compound; space group; system; theory; energy gain upon relaxation [eV]; mean intra-island bond length [Å]; average height above the clean terrace [Å]
cubic Cu; Fm-3m; triangular cluster of 10 Cu adatoms on the (111) surface, enclosed by square-microfacet (A) steps, one atom high on bulk lattice sites, without reconstruction, 6×6 slab supercell; PBEsol; 0.26; 2.461; 1.96
hexagonal Ti; P6₃/mmc; triangular cluster of 15 Ti adatoms on the (0001) surface, enclosed by square-microfacet (A) steps, one atom high on bulk lattice sites, without reconstruction, 6×6 slab supercell; PBEsol; 2.10; 2.839; 2.24